DFT results

compound & symmetry & case & method & remark & net spin moment [μ_B/atom] & lab value \\
\hline
Li2MnF6 & P-31m & - & DFT (r2SCAN) & - & 0.33 & - \\
IrCoAl2 & P4/mmm & on the lattice of IrRhAl2 & vdW-DF & - & 0.07 & - \\
Pt$_{3}$V & Pm$\bar{3}$m, #221 & lattice fixed to that of VZn$_{3}$ & DFT (PBE) & - & 0.31 & unstrained Pt3V (Cu3Au type, Pm-3m): saturation moment per atom 0.0253 μB (atomically ordered) \\
CaFeOS & Cmc21 & - & MS2 & - & 0.00 & - \\
V$_{3}$TaO$_{8}$ & Cmmm, #65 & ε$_{biax}$ = +1.6% in the (100) plane & DFT (PBE) & - & 0.33 & - \\
AsVSe$_{4}$ & P$\bar{6}$m2, #187 & - & PBE+D3(BJ) & - & 0.15 & - \\
PdPt$_{2}$Co$_{2}$Fe$_{5}$ & P4/mmm, #123 & - & DFT-LDA & - & 1.18 & - \\
Sr2RuFeO6 & P4/mmm & - & rSCAN & - & 0.70 & - \\
CoGe2 & P-3m1 & - & WC & - & 0.00 & - \\
MnVSb2Br2 & Pm & on the lattice of MnVAs2Br2 & DFT-LDA & - & 0.09 & - \\
NiFe$_{2}$MnB$_{2}$ & Fmm2, #42 & sheared by +5.4% between the [100] and [010] axes & DFT-LDA & - & 0.98 & - \\
In$_{4}$FeMnO$_{8}$ & F$\bar{4}$3m, #216 & ε$_{biax}$ = +1% in the (001) plane & DFT (PBEsol) & not the ground state & 0.65 & - \\
orthorhombic manganese(II) orthovanadate & - & - & DFT (r2SCAN) & - & 0.38 & - \\
VC & P-6m2 & +2% biaxial strain in the (0001) plane & DFT-LDA & - & 0.00 & - \\
CoMgF$_{4}$ & Cmmm, #65 & - & mBJ & - & 0.50 & - \\
Co10NiCu & P3m1 & +1.6% biaxial strain in the (0001) plane, other dimensions held & DFT (PBE) & doubtful & 1.47 & - \\
La4PdNiO8 & C2/m & - & DFT (PBE) & not the ground state & 0.11 & - \\
RuCo & Pm & - & AM05 & - & 0.42 & - \\
TiMo2ReS8 & P3m1 & - & DFT-LDA & - & 0.00 & - \\
CoFeMo$_{4}$B$_{4}$ & P4/m, #83 & - & r2SCAN+rVV10 & - & 0.35 & - \\
HgMnBa$_{2}$S$_{4}$ & P4/mmm, #123 & sheared by +3% between the [100] and [001] axes & revPBE & - & 0.53 & - \\
NiCo$_{2}$FeB$_{2}$ & Fmm2, #42 & ε$_{biax}$ = -2% in the (100) plane & DFT (PBEsol) & - & 0.63 & - \\
AgTi$_{2}$ & P6$_{3}$/mmc, #194 & lattice fixed to that of Ti$_{2}$Ga & PW91 & - & 0.51 & - \\
L10 PdNi & P4/mmm & - & DFT (PBEsol) & - & 0.54 & - \\